Simulation summary

Within DFT-r2SCAN, complex of one oxygen vacancy and 2 hydrogen atoms near the a-HfO$_{2}$/a-In$_{3}$GaZn$_{2}$O$_{8}$ interface (6.4 Å deep in a-In$_{3}$GaZn$_{2}$O$_{8}$, measured from interface 1) (remark: one site in one model; shallow levels aren't counted; the passivant doesn't stay bonded at the defect) is found to have a q for E$_{VBM}$ ≤ E$_{F}$ ≤ E$_{CBM}$ in a-In$_{3}$GaZn$_{2}$O$_{8}$ of 4 e. Within HISS, interstitial H near the interface of amorphous Al2O3 on amorphous In3GaZn2O8 (2.3 Å into the amorphous Al2O3 from interface 1, bonded to 1 O at charge +1, bonded to 1 Ga + 1 In at charge -1) (remark: one site in one model; shallow levels aren't counted) is found to have a q for E$_{VBM}$ ≤ E$_{F}$ ≤ E$_{CBM}$ in a-In$_{3}$GaZn$_{2}$O$_{8}$ of 1 e.